Computed values

21R-carborundum
functional: r2SCAN meta-GGA
bandgap pressure coefficient α$_P$: -0.6 meV/GPa
calculated band-gap deformation potential dE_g/d ln V: 0.14 eV
calculated dE_g^dir/d ln V: -0.23 eV
incompressibility K: 228 GPa
experiment: SiC (3C, F-43m): pressure slope of the gap -3.4 meV/GPa (reanalysed experimental data, absorption edge); SiC (phase not stated): bulk modulus 220 GPa (approximate)

MgZn$_2$F$_6$ in #162
functional: r2SCAN meta-GGA
hole effective mass m$_h$* in the (001) plane: 2.6 m_e
hole effective mass along c: 6.0 m_e

ordered CrSI$_{0.5}$Cl$_{0.5}$ in #25
functional: r2SCAN+rVV10
in-plane electron effective mass: 0.44 m_e
electron effective mass for density of states calculations: 3.2 m_e
N$_C$ (300 K): 1.4e+20 cm^-3
energy of the next same-spin conduction band above the lowest conduction band: 0.02 eV
separation between the spin-up and spin-down conduction band minima: 1.04 eV
valence-band hole effective mass: 1.2 m_e

NiRu$_3$Ga$_4$ in #47
functional: r2SCAN meta-GGA
formation energy: -0.39 eV atom⁻¹

AcNiReO$_6$ in #149
functional: r2SCAN+U
abs(m$_{spin}$) on Ni (SOC): 1.67 Bohr magnetons
spin contribution to the total magnetic moment with SOC: 2.00 μB per formula unit

Fe$_3$Co in #10
functional: r2SCAN meta-GGA
spectral reflectance R(λ) at 450 nm: 53 %
spectral reflectance R(λ) at 550 nm: 54 %
spectral reflectance R(λ) at 633 nm: 56 %
spectral reflectance R(λ) at 650 nm: 56 %

La$_2$Pd$_4$InGe$_3$ in #115
functional: r2SCAN meta-GGA
cell volume per atom: 20.2 Å3/atom

La3PdAu3 in Imm2
functional: r2SCAN meta-GGA
bare intraband plasma frequency ħω_p: 3.41 eV
lowest principal unscreened plasma frequency: 2.88 eV
lowest plasmon frequency: 11.40 eV
LSPR quality factor −ε′/ε″ (λ = 633 nm): 0.39
opaque-surface solar absorptance α$_{sol}$: 42 %
luminous transmittance T$_{lum}$ for a 10 nm thin film: 41 %

LiGa(CO3)2 in R-3
functional: r2SCAN meta-GGA
effective mass of electrons: 0.86 m_e

Fe$_6$CoRh in #65
functional: r2SCAN meta-GGA
formation energy: -0.13 eV atom⁻¹

BaHgGeS$_4$ in #40
functional: r2SCAN+rVV10
ρ: 4.83 g/cm³

zinc tantalate in #150
functional: r2SCAN meta-GGA
calculated min. direct gap (incl. SOC): 3.76 eV
experiment: ZnTa2O6 (Pbcn): band gap 4.36 eV

Y$_6$SnAs$_2$Se$_3$ in #12
functional: r2SCAN+rVV10
imaginary dielectric function ε$_2$ (interband only) at 0.5 eV: 8.6
imaginary dielectric function ε$_2$ (interband only) at 0.75 eV: 4.8
imaginary dielectric function ε$_2$ (interband only) at 1 eV: 3.5
imaginary dielectric function ε$_2$ (interband only) at 1.25 eV: 3.8
imaginary dielectric function ε$_2$ (interband only) at 1.5 eV: 5.4
imaginary dielectric function ε$_2$ (interband only) at 2 eV: 6.9

B2 HfPt in #221
functional: r2SCAN meta-GGA
CIE L*: 84
a* (CIELAB colour): -10
b* (CIELAB color): 32
chroma C*: 33

Ba$_3$Pb(SO$_4$)$_4$ in #6
functional: r2SCAN shifted to the HSE06 gap
E$_{onset}$ (direct absorption, α = 1/μm): 6.60 eV
calculated optical absorption onset relative to E$_g$: 0.02 eV
E$_{onset}$ (direct absorption, α = 10/μm): 6.98 eV
α at 589 nm (direct transitions only): 0.00 per μm
ideal PCE at 0.5 μm absorber thickness (direct transitions only): 0.0 %

C$_{20}$H$_{13}$ClN$_2$O$_3$S in #2
functional: r2SCAN+rVV10
Cl quadrupolar coupling magnitude: 70.7 MHz
position of the highest-frequency peak in the chlorine NQR spectrum: 35.5 MHz

Ba$_3$Ir$_2$Ga$_4$ in #12
functional: r2SCAN meta-GGA
spectral reflectance R(λ) at 450 nm: 47 %
spectral reflectance R(λ) at 550 nm: 45 %
spectral reflectance R(λ) at 633 nm: 45 %
spectral reflectance R(λ) at 650 nm: 45 %

RbTlMnSe$_2$ in #12
functional: r2SCAN+rVV10
nearest-neighbour Mn–Se distance: 2.53 Å
nearest-neighbour Tl–Se distance: 2.91 Å
nearest-neighbour Rb–Se distance: 3.42 Å

SrGa$_2$SnO$_6$ in #148
functional: r2SCAN meta-GGA
bulk modulus B: 114 GPa

La2CoCrO6 in P21/c
functional: r2SCAN+U
calculated dE_g^dir/d ln V: 0.49 eV
slope of ln(magnetic moment) vs. ln(volume): 1.03
incompressibility K: 179 GPa

Ti3Pd2Zn in Pmmm
functional: r2SCAN meta-GGA
plasma frequency ω$_p$: 3.90 eV
square root of the mean-square Fermi velocity: 3.51 ×10⁵ m/s
ρ$_{0λ}$ product: 12.2 ×10⁻¹⁶ Ω m²
minimum unscreened plasma frequency: 3.74 eV
highest plasma frequency ω$_p$ in any direction: 4.01 eV
resistivity scaling figure of merit ρλ for the best axis: 11.6 ×10⁻¹⁶ Ω m²

KMnVBr$_6$ in #15
functional: HSE06 hybrid DFT
calculated minimum vertical gap between the valence and conduction bands: 2.34 eV

LaY$_2$In$_3$Te$_6$ in #12
functional: r2SCAN+rVV10 shifted to the HSE06 gap
n(589 nm) at 4° from the a axis: 3.70
n (E ∥ b, λ = 589 nm): 3.70
refractive index at 589 nm approximately along c*: 4.13

LaTaSn in #129
functional: r2SCAN meta-GGA
occupation n_5s per Sn atom: 1.3
mean energy of the filled tin 5s states measured from the Fermi level: -7.52 eV
occupation n_5p per Sn atom: 3.0
mean energy of the filled tin 5p states measured from the Fermi level: -2.23 eV